crystal & space group & system & functional & remark & result \\
\hline
NbLaPb$_{2}$O$_{6}$ & Fm$\bar{3}$m & - & SevenNet-l3i5 (machine-learned potential) & - & E$_{form}$ -2.07 eV per atom \\
TaW2Mo2 & Cm & - & PET-MAD-S 1.6 (machine-learned potential) & - & E$_{form}$ -0.08 eV per atom \\
In$_{7}$P$_{5}$As$_{2}$ & C2 & C2 order with 48% unlike pairs & PBEsol & doubtful: the gap is so narrow that the bands may be inverted & harmonic mean of the directional hole effective masses 0.063 m_e \\
WVS2Te2 & P-6m2 & on the lattice of WMoS2Te2 & PBEsol & - & total magnetic moment per atom 0.16 μB per atom \\
CoPtNi2Si4 & Pm & +2% biaxial strain in the (001) plane, other dimensions held & PBEsol & - & electronic DOS in a window of about ±0.2 eV centered on the Fermi energy 0.299 states/eV per atom; strain-induced change in total energy 13.53 meV per atom; direction-averaged in-plane stress σ$_{ip}$ (positive for tension) 8.347 GPa \\
CdZnSSe & Pm & +1% uniaxial strain along [010] & PET-OMAD-S+D3(BJ) (machine-learned potential) & - & average volume per atom 22.8 Å³ per atom \\
MgZnAsCl & P3m1 & - & PET-OMat-S (machine-learned potential) & - & E$_{form}$ -0.61 eV per atom \\
AlGa$_{4}$N$_{5}$ & R$\bar{3}$m & - & SevenNet-l3i5 (machine-learned potential) & without LO-TO splitting & top zone-centre optical mode 771 cm-1 \\